the Σ9 (221)[1-10] symmetric tilt grain boundary in fcc Au, pulled along its normal at 0 K with the lateral lattice held, 76-site bicrystal 5.8 Å across at its narrowest with boundaries 13 Å apart, 450 eV cutoff / RPBE (remark: not checked against measurements; usually a few % past an instability) / highest normal stress reached in ideal tensile deformation 5.7 GPa
aluminum phosphide [F-43m], under uniaxial tension along [110], all other stress components relaxed / RPBE (remark: the same calculation in r2SCAN missed its lab check) / theoretical tensile strength, taken at the first true-stress peak 16.5 GPa